{"formula": "oxygen interstitial defect in amorphous In-Ga-Zn oxide of metal composition In:Ga:Zn = 1:3:2", "case": "q = -1, bond distances in Å: O-Ga 1.88, O-Ga 1.96, O-Zn 2.09", "xc": "r2SCAN meta-GGA", "remark": "a learned potential made the glass", "q_Bader of that O [e]": -1.08}
{"formula": "interstitial O in amorphous Ga-Zn-O with an Ga/Zn atomic ratio of 1/1", "case": "charge -1, with O bonded to Zn at 1.89 Å, Ga at 1.91 Å, Zn at 2.25 Å", "xc": "r2SCAN meta-GGA", "remark": "a learned potential made the glass", "q_Bader of that O [e]": -0.93}
{"formula": "interstitial O in amorphous In-Ga-Zn oxide (In:Ga:Zn = 1:4:1)", "case": "charge -1, with O bonded to Ga at 1.87 Å, In at 2.07 Å", "xc": "r2SCAN meta-GGA", "remark": "a learned potential made the glass", "q_Bader of that O [e]": -0.89}
{"formula": "interstitial O in amorphous In-Ga-O with an In/Ga atomic ratio of 1/1", "case": "q = -1, bond distances in Å: O-Ga 1.91, O-Ga 1.93, O-In 2.27", "xc": "r2SCAN meta-GGA", "remark": "a learned potential made the glass; a lower form of another sort isn't counted", "q_Bader of that O [e]": -1.06}
{"formula": "oxygen interstitial defect in amorphous In-Ga-Zn oxide of metal composition In:Ga:Zn = 5:1:6", "case": "charge -1, with O bonded to Zn at 1.88 Å, Zn at 1.96 Å, Zn at 1.97 Å, In at 2.43 Å", "xc": "r2SCAN meta-GGA", "remark": "a learned potential made the glass", "q_Bader of that O [e]": -1.22}
{"formula": "interstitial O in amorphous InGaZnO4 of low density (5.24 g/cm³)", "case": "charge -1, with O bonded to Zn at 2.02 Å, In at 2.28 Å, In at 2.46 Å", "xc": "r2SCAN meta-GGA", "remark": "a learned potential made the glass", "q_Bader of that O [e]": -0.79}
{"formula": "interstitial O in amorphous In-Ga-O with an In/Ga atomic ratio of 1/2", "case": "charge -1, with O bonded to Ga at 1.89 Å, Ga at 2.18 Å, In at 2.21 Å, In at 2.22 Å", "xc": "r2SCAN meta-GGA", "remark": "a learned potential made the glass; a lower form of another sort isn't counted; the holes would rather be in the valence band", "q_Bader of that O [e]": -1.16}
{"formula": "oxygen interstitial defect in amorphous In-Ga-Zn oxide of metal composition In:Ga:Zn = 1:1:2", "case": "charge -1, with O bonded to Zn at 1.89 Å, Ga at 1.98 Å, Zn at 2.09 Å, In at 2.20 Å", "xc": "r2SCAN meta-GGA", "remark": "a learned potential made the glass", "q_Bader of that O [e]": -1.29}
{"formula": "interstitial O in amorphous In-Ga-Zn oxide (In:Ga:Zn = 2:1:1)", "case": "charge -1, with O bonded to Ga at 2.05 Å, Zn at 2.09 Å, In at 2.19 Å, In at 2.51 Å", "xc": "r2SCAN meta-GGA", "remark": "a learned potential made the glass", "q_Bader of that O [e]": -1.08}
{"formula": "oxygen interstitial defect in amorphous In-Ga-Zn oxide of metal composition In:Ga:Zn = 1:2:1", "case": "charge -1, with O bonded to Ga at 1.98 Å, Zn at 2.04 Å, Ga at 2.06 Å", "xc": "r2SCAN meta-GGA", "remark": "a learned potential made the glass; a lower form of another sort isn't counted", "q_Bader of that O [e]": -1.04}
{"formula": "interstitial O in amorphous In-Zn oxide (In:Zn = 1:3)", "case": "charge -1, with O bonded to Zn at 1.92 Å, In at 2.10 Å, In at 2.11 Å, Zn at 2.12 Å", "xc": "r2SCAN meta-GGA", "remark": "a learned potential made the glass", "q_Bader of that O [e]": -1.13}
{"formula": "oxygen interstitial defect in amorphous In-Ga-Zn oxide of metal composition In:Ga:Zn = 3:1:1", "case": "-1 charge state, O coordinated to one Ga at 2.01 Å and two In at 2.03 and 2.12 Å", "xc": "r2SCAN meta-GGA", "remark": "a learned potential made the glass", "q_Bader of that O [e]": -1.15}